First-principles data

r2SCAN+rVV10 run on bare Cu(111), reaction HfCl4 → HfCl3* + Cl* at a full inhibitor layer of CF3C2H4SH (bound by CF3C2H4SH → C3H4SF3* + ½ H2; 6.1 per nm²), 1.48 nm² cell (remark: not checked against measurements; a surface atom is drawn up, over an unknown barrier) finished: ΔE, separated reactants → adsorbed products = 2.68 eV
r2SCAN+rVV10 run on a-SiO₂ in the dried state (surface concentration of free OH: 1.4/nm²) with Si sites that are strained and exposed, reaction Hf(MeCp)2Me(OMe) → Hf(MeCp)2(OMe)* + Me* (opening one of the surface's Si-O bonds; Hf(MeCp)2Me(OMe) = methoxo(methyl)bis(methylcyclopentadienyl)hafnium), 1.45 nm² supercell (remark: not checked against measurements; one patch of a glass that a learned potential made; the slab has a lower form) finished: ΔE_r for forming the adsorbed products from the non-interacting reactants, with the surface annealed = -3.45 eV